First-principles data

GGA-PBEsol run on tetragonal polymorph of HfO2 (P42/nmc) with germanium replacing 25% of the host cations, fully relaxed, single Hf24Ge8O64 SQS (remark: not checked against measurements; the tetragonal cell is distorted, and is tetragonal only on average) finished: calculated E_gap (counting any defect levels) = 3.6 eV
HSE06 on r2SCAN+rVV10 geometries run on ZrO2 in the polar orthorhombic Pca2_1 phase, film constrained in plane to the (001) net of the polar phase, biaxially strained by +3%, in its own energetically favored orientation (remark: not checked against measurements) finished: calculated E_gap = 5.4 eV
HSE06 on r2SCAN+rVV10 geometries run on Al,Si-codoped t-HfO2 (P42/nmc) with 6.25% Al and 3.12% Si on the cation sublattice and 1.56% of O sites vacant for charge compensation, fully relaxed, single Hf29Al2SiO63 SQS (remark: not checked against measurements; the tetragonal cell is distorted, and is tetragonal only on average) finished: calculated E_gap (counting any defect levels) = 6.0 eV
r2SCAN+rVV10 run on Sc-doped rutile TiO2 with 2 Sc replacing Ti and 1 O vacancy per 8 formula units, most stable of the arrangements considered, (001) epilayer, +2% equibiaxial strain, symmetry Imm2 (remark: not checked against measurements) finished: calculated E_gap = 2.7 eV
r2SCAN+rVV10 run on Mg and Si co-doped wurtzite GaN (16.7% and 16.7% of cation sites, respectively), (0001) film, -2% biaxial strain, one Ga32Mg8Si8N48 SQS (remark: the same calculation in HSE06 missed its lab check) finished: calculated E_gap (counting any defect levels) = 2.2 eV
HSE06 on r2SCAN+rVV10 geometries run on (Ca, Zr)-codoped AlN in the rocksalt structure (16.7% and 16.7% of cation sites, respectively), fully relaxed, single Al32Ca8Zr8N48 SQS (remark: this method missed its lab check) finished: calculated E_gap (counting any defect levels) = 2.6 eV
HSE06 on r2SCAN+rVV10 geometries run on layered hexagonal ZnO (layers constrained to be planar) with 25% of the cations replaced by Mg atoms that fill adjacent basal planes one after another, Zn36Mg12O48 periodic cell, no epitaxial constraint, relaxed lattice (remark: this method missed its lab check) finished: calculated E_gap (counting any defect levels) = 2.9 eV
r²SCAN run on wurtzite-structure AlN with an overall cation-site B fraction of 25% and the dopants placed only in every other basal plane, Al36B12N48 periodic cell, no epitaxial constraint, relaxed lattice (remark: the same calculation in HSE06 missed its lab check) finished: calculated E_gap (counting any defect levels) = 4.0 eV
HSE run on Mg/Ta co-doped tetragonal HfO2 (P42/nmc) with 6.25% Mg and 12.5% Ta on the cation sites, fully relaxed, single Hf26Ta4Mg2O64 SQS (remark: not checked against measurements; the tetragonal cell is distorted, and is tetragonal only on average) finished: calculated E_gap (counting any defect levels) = 5.4 eV
HSE06 on r2SCAN+rVV10 geometries run on tetragonal (P42/nmc) Hf0.5Zr0.5O2 with Sn on 6.25% of the cation sites, stress-free, one quasi-random Hf15Zr15Sn2O64 cell (remark: not checked against measurements) finished: calculated E_gap (counting any defect levels) = 5.7 eV
DFT-LDA run on P21/c Hf0.5Zr0.5O2 co-doped with 12.5% Al and 6.25% Ti on the cation sublattice, charge-compensated by vacancies on 3.12% of O sites, fully relaxed, single Hf13Zr13Al4Ti2O62 SQS (remark: not checked against measurements) finished: calculated E_gap (counting any defect levels) = 3.0 eV
HSE06 on r2SCAN+rVV10 geometries run on B-substituted wurtzite AlN (4.17% cation-site substitution), (0001) film, εxx = εyy = -3%, single SQS cell (Al46B2N48), lowest unconstrained switching pathway found, 48 f.u. switched finished: calculated E_gap (at the transition state) = 5.5 eV
HSE06 on r2SCAN+rVV10 geometries run on polar orthorhombic (Pca21) Hf0.5Zr0.5O2 with Mn on 3.12% of the cation sites and compensating vacancies on 1.56% of the O sites, stress-free, one quasi-random Zr16Hf15MnO63 cell, lowest unconstrained path found for polarization reversal in 32 formula units finished: calculated E_gap (at the transition state) = 4.1 eV
DFT-LDA run on (Mg, Zr)-codoped GaN in the rocksalt structure (4.17% and 4.17% of cation sites, respectively), fully relaxed, single Ga44Mg2Zr2N48 SQS (remark: the same calculation in HSE06 missed its lab check) finished: calculated E_gap (counting any defect levels) = 0.7 eV
HSE run on ZrO2 with molybdenum on 6.25% of its cation sites and charge-compensating vacancies on 3.12% of its cation sites, in the polar orthorhombic Pca2_1 phase, fully relaxed, single Zr29Mo2O64 SQS (remark: not checked against measurements) finished: calculated E_gap (counting any defect levels) = 3.4 eV
HSE06 on r2SCAN+rVV10 geometries run on ZrO2:Al,V (9.38 and 9.38 cat%, respectively) in the monoclinic P21/c phase, fully relaxed, single Zr26Al3V3O64 SQS (remark: not checked against measurements) finished: calculated E_gap (counting any defect levels) = 3.6 eV